First-principles data

Calculations on NbV (space group Fd-3m, no. 227) with r2SCAN+D4 yield a ΔEf of 0.06 eV/atom.

Calculations on AuPS4 (space group P-1, no. 2) with rev-vdW-DF2 yield a ΔEf of -0.14 eV/atom.

Calculations on YReCo (space group Imma, no. 74) with r2SCAN meta-GGA yield a ΔEf of -0.10 eV/atom.

Calculations on Ga2(CN2)3 (space group R-3c, no. 167) with HSE06 hybrid DFT yield a ΔEf of 0.02 eV/atom.